First-principles data

* In4Cu15 (P4/mmm, no. 123): r2SCAN meta-GGA heat of formation 0.08 eV per atom
* TaNb4Se2S2 (C2/m), neutral S interstitial, 27-atom cell: DFT (PBEsol) density of states N(E) averaged over approximately EF ± 0.4 eV 0.500 states/eV per atom
* ordered RbCuS0.5Te0.5 (Amm2, no. 38), As replacing S, 1-in-6 replacement: HSE06 hybrid DFT substitution energy 2.20 eV
* SrPb3Zr4Se12 (Pm): HSE06 hybrid DFT (remark: doubtful: it includes the strain energy of another functional's geometry) alloy formation enthalpy from the Pnma parent compounds SrZrSe3 and PbZrSe3 12.61 meV per atom
* ordered In0.6Ga0.4Te (C2/m, no. 12), neutral In-on-Te antisite (site 1 of 3), 30-atom supercell: BEEF-vdW density of states N(E) averaged over approximately EF ± 0.4 eV 0.366 states/eV per atom
* La9Al3O2 (P-3m1), C substituting for O, 1 in 4: HSE06 hybrid DFT substitution energy 4.89 eV
* Ag2CuInS4 (I-4): HSEsol density of states N(E) averaged over approximately EF ± 0.2 eV 0.608 states/eV per atom
* Mg4BC (P3m1, no. 156): HSE06 hybrid DFT heat of formation 0.09 eV per atom
* ordered ZnS0.2Se0.8 (I-4, no. 82), I replacing Se, 1-in-16 replacement: r2SCAN+D3(BJ) (remark: doubtful: it includes the strain energy of another functional's geometry) substitution energy 2.29 eV
* CuKS (P6_3/mmc, no. 194), neutral Cu vacancy, 24-atom supercell: DFT-LDA (remark: doubtful) total magnetic moment per cell 0.221 μ_B, maximum spin magnetic moment on a single atom 0.035 μ_B
* AuCuAg12 (Cmmm, no. 65): DFT (PBEsol) computed band gap 0.00 eV
* Ba3SrTa2O9 (P63/m), neutral Ba vacancy (12-fold site), 30-atom cell, from the pure elements: DFT (PBEsol) energy of formation 8.94 eV
* Ga6CoBa (P4/mmm, no. 123): HSE06 hybrid DFT density of states N(E) averaged over approximately EF ± 0.4 eV 0.330 states/eV per atom
* (001)-oriented Ag5Pt2 surface (C2/m, no. 12), 12.4 Å slab: vdW-DF2 WF 4.71 eV
* RuMoVTa (P4mm, no. 99), Ti replacing Mo, 1-in-8 replacement: HSE12s density of states N(E) averaged over approximately EF ± 0.4 eV 0.387 states/eV per atom
* CrNa3SiCO7 (P2_1/m, no. 11): HISS (remark: doubtful) directional harmonic mean hole mass ⟨1/mh*⟩⁻¹ 3.787 m_e
* MnAu2Ga (Fm-3m), (110) surface, 8.9 Å film: HSE06 hybrid DFT (remark: doubtful: it includes the strain energy of another functional's geometry) surface energy per unit area 0.70 J/m2
* Sc2MoO6 (P42/mnm), (001) surface, 4.6 Å film: SCAN+rVV10 computed direct band gap 2.402 eV
* (10-11)-oriented In2Ta3Se6 surface (R32, no. 155), 10.1 Å slab: PET-OMat-S (machine-learned potential) surface energy per unit area 0.67 J/m2
* (110)-oriented BiSnAg surface (I4mm, no. 107), 11.9 Å slab: DFT (PBEsol) computed band gap 0.00 eV
* TlCaSbCl6 (P312, no. 149), neutral Cl vacancy, 27-atom supercell: r2SCAN meta-GGA avg. 1NN radial relaxation around the defect (+ outward, − inward) -0.011 Å, maximum atomic displacement in the host lattice 0.310 Å
* HfW2O8 (hafnium tungstate) (P-3m1, no. 164), atomically thin sheet, 2-layer slab: r2SCAN+D3(BJ) E_vac − E_CBM 5.07 eV
* (110)-oriented SnAgSb surface (F-43m, no. 216), 7.1 Å slab: HISS (remark: doubtful: it includes the strain energy of another functional's geometry) surface energy per unit area 0.43 J/m2
* (110)-oriented CoRuSc2 surface (Fm-3m, no. 225), 4.4 Å slab: PBEsol+SOC total magnetic moment per atom 0.21 μB per atom